With r2SCAN meta-GGA, we obtain for a Zn atom (bonded to 4 O; to 5 O without the defect; 2.44 Å from the defect) at an O vacancy holding two H (charge +2; as one H on metal and a hydroxyl; the missing O was bonded to 3 In and 1 Zn; nearest metals In at 2.0 Å, In at 2.3 Å, In at 2.4 Å, Zn at 2.4 Å and Zn at 3.0 Å) in amorphous InGaZnO₄ (a-InGaZnO₄) (remark: not checked against measurements; a learned potential made the glass; without the cell's charged background, about 0.2 eV higher per unit of positive charge; with the core hole its sign may differ) an initial-state chemical shift of the Zn 1s binding energy from its mean in the defect-free film of 0.54 eV and a change in the atom's initial-state Zn 1s binding energy on introducing the defect of 0.52 eV.
With HSE06 ΔSCF on r2SCAN geometries, we obtain for a Zn atom (neighbours O at 1.91, 1.96 and 2.02 Å; H at 1.65 Å; nearest metal Zn at 3.01 Å; 1.65 Å from the defect) at an O vacancy holding two H (charge 0; as two H on metals; the missing O was bonded to 4 Zn; nearest metals Zn at 1.9 Å, Zn at 2.0 Å, Zn at 2.1 Å, Zn at 2.1 Å and Zn at 3.7 Å) in amorphous indium gallium zinc oxide with an atomic ratio of In:Ga:Zn = 1:1:4 (remark: not checked against measurements; a learned potential made the glass; includes a lasting rearrangement of the glass) a ΔE_B(Zn 2p) with respect to the pristine-film Zn average of -0.21 eV.
With RPBE//PBE0-D3(BJ), we obtain for the gas-phase reaction cyclo[C(CH3)(SiCl3)CHCHCHCH] → cyclo[C(CH2)CHCHCHCH] + SiHCl3 (remark: the same calculation in ωB97M-V missed its lab check on main-group barriers) a ΔH‡_298 (single step) of 295.2 kJ/mol.
With scalar-relativistic r2SCAN, we obtain for an isolated pair of neutral Ag and Sb atoms (lowest electronic state found, head-on collision, by centre-of-mass energy) (remark: not checked against measurements) a minimum internuclear distance at a collision energy of 1000 eV of 0.720 Å and a minimum internuclear distance at a collision energy of 3000 eV of 0.521 Å.
Calculations on a T-phase (P42/nmc) ZrO₂ (112) film with 8 layers of metal ions and vacuum on both sides (orientation given for a 3.6 × 3.6 × 5.2 Å bulk cell, top and bottom each with 1 × (O exchanged for 2 F) per 37 Å²) with r2SCAN+rVV10 (remark: not checked against measurements; it may have no barrier to the lower form; only metastable) yield a d_1,2 (cation layers numbered from the surface, mean of both surfaces) of 1.631 Å, a d_2,3 (cation layers numbered from the surface, mean of both surfaces) of 1.927 Å, a d_3,4 (cation layers numbered from the surface, mean of both surfaces) of 1.796 Å and a d_4,5 (cation layers numbered from the surface, mean of both surfaces) of 1.837 Å.
Calculations on an O atom (neighbours In at 2.12 Å (which has 6 O), In at 2.16 Å (5 O), In at 2.20 Å (7 O), In at 2.27 Å (6 O)) in a-InGaO (In:Ga = 2:1) (quenched sample no. 2, free of defects) with LAK ΔSCF on r2SCAN geometries (remark: not checked against measurements; a learned potential made the glass) yield a ΔE_B(O 1s) with respect to the pristine-film O average of -0.72 eV.
With r2SCAN+rVV10//rev-vdW-DF2, we obtain for NO* on Ni-terminated δ-Ni₂Si(100) (b < a < c) (1.05 nm² surface supercell) (remark: not checked against measurements) a ΔE_ads per adsorbate (mean, 1.0 nm^-2, negative = exothermic) of -2.19 eV, a ΔE_ads per adsorbate (mean, 3.8 nm^-2, negative = exothermic) of -2.24 eV, a ΔE_ads per adsorbate (mean, 4.8 nm^-2, negative = exothermic) of -2.10 eV, a ΔE_ads per adsorbate (mean, 5.7 nm^-2, negative = exothermic) of -1.99 eV, a ΔE_ads per adsorbate (mean, 7.6 nm^-2, negative = exothermic) of -1.86 eV and a ΔE_ads per adsorbate (mean, 9.6 nm^-2, negative = exothermic) of -1.73 eV.
With scalar-relativistic MP2, we obtain for an isolated pair of neutral Al and Ar atoms (lowest electronic state found, head-on collision, by centre-of-mass energy) (remark: not checked against measurements) a minimum internuclear distance at a collision energy of 1 eV of 2.243 Å, a minimum internuclear distance at a collision energy of 3 eV of 1.876 Å, a minimum internuclear distance at a collision energy of 10 eV of 1.527 Å, a minimum internuclear distance at a collision energy of 30 eV of 1.243 Å, a minimum internuclear distance at a collision energy of 100 eV of 0.919 Å and a minimum internuclear distance at a collision energy of 300 eV of 0.635 Å.
Calculations on Zn_Ge in zinc-blende Ge₀.₅Si₀.₅ (space group F-43m) (ordered model, q = -2) with r2SCAN meta-GGA yield an off-center displacement of Zn of 0.00 Å.
Calculations on the gas-phase ion-pair formation e⁻ + TiF(NH2) → Ti(NH2)⁺ + F⁻ + e⁻ with r2SCAN-D4//ωB97X-D3(BJ) (remark: not checked against measurements) yield a minimum energy thermochemically required for the reaction at 0 K of 9.63 eV.
Calculations on Al on Si's site next to S on O's site in alpha-quartz SiO2 (space group P3221) (charge +1, atom: S with 1 O at 1.79 Å and 1 Si at 2.18 Å, part of the defect) with PBEsol ΔSCF on r2SCAN geometries (remark: such values missed their lab check, which had only other elements; less sure, as charge may have moved towards the hole) yield a S 2p BE shift referenced to the sulfur-on-oxygen defect with charge 0 of 2.61 eV.
Calculations on gaseous HNC (name: hydrogen isocyanide) with binary-encounter-Bethe (BEB) theory on Hartree-Fock orbitals with an ωB97M-V threshold (remark: not checked against measurements) yield an electron energy at the ionization cross section maximum of 82 eV.
With scalar-relativistic r2SCAN, we obtain for a pair of neutral Zn and Cd atoms in vacuum (lowest state found, φ defined by V(r) = (Z_1Z_2e²/4πε_0r)φ(r)) (remark: not checked against measurements) an interatomic screening function at 1.4 Å separation of 0.00191, an interatomic screening function at 1.5 Å separation of 0.00135, an interatomic screening function at 1.6 Å separation of 0.000952, an interatomic screening function at 1.8 Å separation of 0.000475, an interatomic screening function at 2 Å separation of 0.000234 and an interatomic screening function at 2.2 Å separation of 0.000111.
With harmonic transition-state theory on r2SCAN+rVV10//rev-vdW-DF2, we obtain for the reaction N2* → 2 N* on Si-terminated NbSi2(10-12) (remark: the same calculation in rev-vdW-DF2 missed its lab check on barriers; the surface itself rearranges) a log10 of the reverse rate constant in s⁻¹ at 300 °C, per site at unit coverages of -11.2.
Calculations on Mn_Al in sapphire (alumina) (charge-state-specific ground-state geometry) with r2SCAN meta-GGA (remark: not checked against measurements) yield a relaxation volume in charge state 0 of 4.0 Å³.
With CCSD(T)//ωB97X-D3(BJ), we obtain for F atom loss from gaseous (COF)₂ to form OCFCO (parent molecule: oxalyl fluoride) (remark: not checked against measurements) a BDE(0 K) of 4.94 eV.